Computed values

crystal, space group, case, theory, remark, result, experiment
FeCo3B2, #42, "(110) surface, 3.6-Å-thick slab", PBE, -, work function 4.40 eV, -
Sn2SiGe3, P3m1, "In substituting for Sn (next to 4 Sn), 1 in 12", MACE-MPA-0 (machine-learned potential), -, substitution energy 0.06 eV, -
C40 TaSi2, #181, "(0001) surface, 4.4-Å-thick slab", revPBE, -, work function 4.23 eV, TaSi2 (P6222): work function = 4.71 eV (298 K)
Cd5MgS5Se, #157, "(10-10) surface, 12.4-Å-thick slab", r2SCAN+D3(BJ)-ATM, doubtful: it includes the strain energy of another functional's geometry, surface energy 0.52 J/m2, -
InGaAlAs3, #156, -, PBE, without LO-TO splitting, highest zone-center phonon frequency 344 cm-1, -
cubic Laves phase LaIr2, -, -, PBE, -, density of states within about 0.4 eV of the Fermi level 0.720 states/eV per atom, -
Ba4TiNbSn2O12, I4/mmm, -, MACE-MPA-0 (machine-learned potential), -, transverse speed of sound in a polycrystal 3.635 km/s; elastic Debye temperature 493.8 K, -
AuCu3, #187, -, MACE-MPA-0 (machine-learned potential), -, bulk modulus 129 GPa, "AuCu3 (phase not stated): bulk modulus = 151.8 GPa (300 K, cubic, from single-crystal elastic constants)"
VGeO4, Cmmm, "(100) surface, 12.7 Å film", PBEsol, doubtful, spin polarisation near the Fermi level 77.06 %, -
Cu6In3ScGa2O12, #162, -, PBEsol, -, volume 12.6 Å³/atom, -
Pb6S3SeTe2, C2/m, "(100) surface, 13.2 Å film", r2SCAN, -, electron affinity 3.65 eV, -
SnSi3C4, P3m1, "(11-20) surface, 6.4 Å film", PBE, -, calculated band gap 0.83 eV, -
ordered MgIn0.5Ga1.5O4, #166, -, PBE, -, calculated band gap 2.53 eV, -
Fe3Co, #65, "(010) surface, 4.0-Å-thick slab", PBEsol, -, mean distance to the nearest neighbour 2.364 Å; distance between the film's outermost nuclei 1.952 Å; shortest distance between two atoms 2.299 Å, -
Li3Ga2, #166, "(0001) surface, 9.2-Å-thick slab", PBEsol, -, work function 4.23 eV, -
anti-NiAs-type NbN, -, "(10-10) surface, 7.7-Å-thick slab", r2SCAN, -, density of states within about 0.2 eV of the Fermi level 0.395 states/eV per atom, -
Li3ZnSn, #160, "(11-20) surface, 9.1-Å-thick slab", PBE, -, density of states within about 0.2 eV of the Fermi level 0.260 states/eV per atom, -
Cs3RbCl4, Cmmm, "neutral Cs-on-Rb antisite, 32-atom cell", PBE+rVV10L, -, calculated widest gap near the Fermi level 4.896 eV; calculated gap between filled and empty levels 4.896 eV, -
ordered GeS0.5Se0.25Te0.25, #8, -, HSE06@PBE, -, calculated band gap 0.53 eV, -
CaI2, #58, "(001) surface, 6.8-Å-thick slab", PBEsol+D3(BJ), -, electron affinity 2.29 eV, -
SnGe2N4, #11, -, r2SCAN, doubtful, hole mass (harmonic mean over directions) 5.250 m_e, -
Bi3SbSeTe5, #6, -, HSE06@PBE, -, calculated smallest direct gap 0.519 eV, -
alpha-SnO, -, "two-dimensional structure, 2 monolayers", rev-vdW-DF2, -, mean distance to the nearest neighbour 2.244 Å; height between the outermost atoms 7.259 Å; mean spacing of the layers 4.907 Å, -
NbMo2, P-3m1, "(0001) surface, 14.0 Å film", revPBE, -, density of states within about 0.2 eV of the Fermi level 0.815 states/eV per atom, -
Ag2CuSn, #31, -, r2SCAN, -, density of states within about 0.2 eV of the Fermi level 0.262 states/eV per atom, -
YHfZr2, #25, -, PBE, -, density of states within about 0.4 eV of the Fermi level 1.087 states/eV per atom, -
Ge5Si, #44, -, PW91, -, calculated band gap 0.36 eV, -
NbPS, #71, "(001) surface, 18.0-Å-thick slab", optB88-vdW, doubtful: it includes the strain energy of another functional's geometry, surface energy 1.45 J/m2, -
MgC2, #139, "N atom occupying a C lattice site, 1/16 substitution", LDA, doubtful: it includes the strain energy of another functional's geometry, substitution energy -2.31 eV, -
beta-Si3N4, -, "(0001) surface, 5.8-Å-thick slab", PBE+D3, -, calculated band gap 2.24 eV, bulk Si3N4 (amorphous): band gap = 5.0 eV (298 K)
GaAlN2, Cm, -, PBEsol, -, lattice constant a 11.55 Å; lattice constant b 3.148 Å; lattice constant c 7.458 Å, -
L10 NiFe, -, "(110) surface, 7.0-Å-thick slab", WC, -, net magnetic moment 1.67 μB/atom, -